Calculated properties

STi6 (Cmcm, No. 63) | r²SCAN | max. atomic moment 1.16 μB | magnetisation μ_0M 0.00 T | magnitude of the spin polarization at the Fermi level 0.00 % | energy gain of the FM state over the most stable alternative spin configuration -35 meV per magnetic atom
TaWO4 (Pmn21) | r²SCAN+U | max. atomic moment 1.32 μB | magnetisation μ_0M 0.08 T | magnitude of the spin polarization at the Fermi level 32 % | energy gain of the FM state over the most stable alternative spin configuration -32.1 meV per magnetic atom
Mo2Te3 (Cmcm) | r²SCAN+rVV10 (remark: the magnetic order is undecided) | max. atomic moment 0.36 μB | magnetisation μ_0M 0.06 T | magnitude of the spin polarization at the Fermi level 86 % | energy gain of the FM state over the most stable alternative spin configuration 1 meV per magnetic atom
N3Sc2V (Immm, No. 71) | r²SCAN | max. atomic moment 1.27 μB | magnetisation μ_0M 0.00 T | magnitude of the spin polarization at the Fermi level 0.00 % | energy gain of the FM state over the most stable alternative spin configuration -107.7 meV per magnetic atom
perovskite CaO3Tc | r²SCAN | max. atomic moment 1.53 μB | magnetisation μ_0M 0.00 T | energy gain of the FM state over the most stable alternative spin configuration -240 meV per magnetic atom
Co2IrSb (I-4m2, No. 119) | r²SCAN | max. atomic moment 1.70 μB | magnetisation μ_0M 0.52 T | magnitude of the spin polarization at the Fermi level 31 % | energy gain of the FM state over the most stable alternative spin configuration 34 meV per magnetic atom
MnRe3Ti2W10 (R-3m, No. 166) | r²SCAN | max. atomic moment 2.81 μB | magnetisation μ_0M 0.09 T | magnitude of the spin polarization at the Fermi level 19 % | energy gain of the FM state over the most stable alternative spin configuration 18 meV per magnetic atom
YZr2Te3 (Imm2) | r²SCAN+rVV10 (remark: the magnetic order is undecided) | max. atomic moment 0.20 μB | magnetisation μ_0M 0.00 T | magnitude of the spin polarization at the Fermi level 30 % | energy gain of the FM state over the most stable alternative spin configuration 0.0 meV per magnetic atom
CaFeNiO6Sm (P-1, No. 2) | r²SCAN+U (remark: 4f moments left out) | max. atomic moment 3.56 μB | magnetisation μ_0M 0.54 T | magnitude of the spin polarization at the Fermi level 100 % | energy gain of the FM state over the most stable alternative spin configuration 27 meV per magnetic atom
CsFe2P4 (I4/mmm, No. 139) | r²SCAN | max. atomic moment 2.30 μB | magnetisation μ_0M 0.00 T | magnitude of the spin polarization at the Fermi level 0.00 % | energy gain of the FM state over the most stable alternative spin configuration -45 meV per magnetic atom
Cr3SiSr (P21/m, No. 11) | r²SCAN | max. atomic moment 2.97 μB | magnetisation μ_0M 0.00 T | magnitude of the spin polarization at the Fermi level 0.00 %
Co2PdZn2 (P41212, No. 92) | r²SCAN | max. atomic moment 1.81 μB | magnetisation μ_0M 0.61 T | magnitude of the spin polarization at the Fermi level 45 % | energy gain of the FM state over the most stable alternative spin configuration 25 meV per magnetic atom
rhombohedral ferric fluoride | r²SCAN+U | max. atomic moment 4.08 μB | magnetisation μ_0M 0.00 T | energy gain of the FM state over the most stable alternative spin configuration -134.6 meV per magnetic atom [observed: ordered moment 4.45 μB (rhombohedral, for Fe, neutron diffraction), saturation magnetisation 0.004 T (300 K, weak net moment of antiferromagnet)]
Fe9Ge4Hf2Si2 (R-3m, No. 166) | r²SCAN | max. atomic moment 2.63 μB | magnetisation μ_0M 0.44 T | magnitude of the spin polarization at the Fermi level 18 % | energy gain of the FM state over the most stable alternative spin configuration -53 meV per magnetic atom
Fe7Mo3O18 (P42/mcm) | r²SCAN+U (remark: the magnetic order is undecided) | max. atomic moment 3.93 μB | magnetisation μ_0M 0.14 T | energy gain of the FM state over the most stable alternative spin configuration -200 meV per magnetic atom
Nb2O7Rh (Pnna, No. 52) | r²SCAN+rVV10 (remark: the magnetic order is undecided) | max. atomic moment 0.46 μB | magnetisation μ_0M 0.10 T | magnitude of the spin polarization at the Fermi level 98 % | energy gain of the FM state over the most stable alternative spin configuration 1 meV per magnetic atom